First-principles data

formula  space group  case  theory  surface energy per unit area [J/m^2]
Ba<sub>2</sub>CrS<sub>4</sub>  Pnma  (010) surface plane  r2SCAN meta-GGA  0.4
CrNCl  Pmmn  (001) surface plane  r2SCAN+rVV10  0.1
VMo  Fd-3m  (110) surface plane  r2SCAN meta-GGA  2.9
neodymium orthoferrite (NdFeO<sub>3</sub>)  R-3c  (10-10) surface plane  r2SCAN+U  1.4